Computed values

Pt9Al2Ga in P-3m1 / r²SCAN+rVV10 (remark: doubtful: it includes the strain energy of another functional's geometry) / ΔH_mix relative to Pt3Al (Pm-3m) and Pt3Ga (Pm-3m): 0.520 meV/atom